Simulation summary

compound & symmetry & functional & remark & bulk modulus [GPa] \\
\hline
AsMgPPb & I2$_1$2$_1$2$_1$ & PET-MAD-S 1.6 (machine-learned potential) & - & 51 \\
Pb3SnTe4 & R-3m & PET-OMAD-S (machine-learned potential) & - & 40 \\
BiMgPSn & I2$_1$2$_1$2$_1$ & PBEsol & - & 42 \\
KNaPbHgCl6 & R3 & PBEsol & - & 27 \\
AlCu$_2$Ti & P2/m & EAM (force field) & - & 81 \\
CdS$_3$Se$_3$Zn$_5$ & P3m1 & PET-OMat-S (machine-learned potential) & - & 58 \\
LiNbO$_6$Sc$_2$ & R3 & MACE-MPA-0 (machine-learned potential) & - & 92 \\
Na4ZnAs2 & R-3m & PBEsol & - & 23 \\
AgGe$_2$PdY & I$\bar{4}$m2 & PBEsol & - & 115 \\
HfMnNiTi & P4mm & HSE06 & - & 172 \\
CuMoRh$_2$ & I4/mmm & r2SCAN & - & 263 \\
SeTe & C2 & PBEsol & - & 32 \\
Ga5PAs4 & I-4m2 & PBEsol & - & 72 \\
Li2TiF6 & P-31m & PET-MAD-S 1.6+D3(BJ) (machine-learned potential) & - & 68 \\
CdNaP & P6$_3$/mmc & PBEsol+D3(BJ) & doubtful: it relaxed to a cell whose proportions differ from the given one's by over 8% & 42 \\
ordered Hf$_{0.5}$Zr$_{0.5}$C & P4/mmm & PET-OMAD-S (machine-learned potential) & - & 224 \\